Compound	System	Method	Remark	Average praseodymium Born charge along a [e]	Site-averaged b-axis Born effective charge of praseodymium [e]	Mean cc component of the Born effective charge tensor of Pr [e]	Average aluminum Born charge along a [e]	Site-averaged b-axis Born effective charge of aluminum [e]	Mean cc component of the Born effective charge tensor of Al [e]
perovskite PrAlO3	stress-free, space group R-3c, pseudocubic axes a ≤ b ≤ c	PBEsol on r2SCAN+rVV10 geometries	not checked against measurements	4.30	4.31	4.31	2.92	2.92	2.92